Computed values

crystal & space group & method & E$_f$ [eV/atom] \\
\hline
Ba$_2$HfTiO$_6$ & Fm-3m, No. 225 & DFT (r2SCAN) & -3.53 \\
CdSnN2 & Pna21 & hybrid DFT (HSE06) & 0.24 \\
ZrCu$_4$Si$_2$ & P4$_2$/mnm, No. 136 & DFT (r2SCAN) & -0.39 \\
LaNiGe$_2$ & Cmcm, No. 63 & DFT (r2SCAN) & -0.81 \\
orthorhombic PrC₁₆Br₂ & Pmma, #51 & r2SCAN+rVV10 & -0.28 \\
TlLuO$_2$ & R-3m, No. 166 & DFT (r2SCAN) & -2.55 \\
MgGaGeN3 & P3m1 & DFT (r2SCAN) & -0.64 \\
PbHf(BO$_3$)$_2$ & R-3, No. 148 & DFT (r2SCAN) & -2.73 \\